DFT results

A neutral Cu-on-Cd antisite (site 1 of 2) in CuCd2InSe4 in Cm (32-atom cell, from the pure elements) was studied in vdW-DF2 (remark: doubtful: it includes the strain energy of another functional's geometry), where its formation energy E_f equals 0.25 eV.
A P-for-N substitution (PN) (site 2 of 7) in HfZr5TiN7 in Cm (1 out of 21) was studied in DFT-HSE06, where its D(E) averaged from about 0.4 eV below to about 0.4 eV above E_F equals 0.294 states/eV per atom.
Within DFT-PBEsol, an Y-for-Bi substitution (Y_Bi) in tetragonal zircon BiVO4 in I41/amd (1 out of 6) is found to have a ΔE_sub of -6.38 eV.
Within r²SCAN+D3(BJ), Bi2S2Se in R-3m is found to have a computed direct band gap of 1.091 eV.
Within DFT-r2SCAN, a NbVRu2(110) slab in P4/mmm (thickness t = 8.2 Å) is found to have a D(E) averaged from about 0.2 eV below to about 0.2 eV above E_F of 0.984 states/eV per atom.
The neutral P vacancy (VP) (site 2 of 2) in Zr4P3S in R-3m (relative to the pure elements, supercell of 32 atoms) was studied in DFT-PBEsol, where its formation energy E_f equals 2.95 eV.
Within DFT (LDA), AgTlO2 in R-3m is found to have an average volume per atom of 15.9 Å³/atom.
Within EAM (force field), MgPt4Ni4 in I4/mmm is found to have an elastic modulus C44 of 82.14 GPa, a highest zone-center phonon frequency of the computed cell of 414.7 1/cm, a Poisson's ratio ν_H in the Hill approximation of 0.371, a v_L (polycrystal) of 4.193 km s⁻¹, a transverse acoustic velocity v_T in polycrystalline form of 1.899 km s⁻¹ and an elastic-constant Debye temperature T_D of 267.0 K.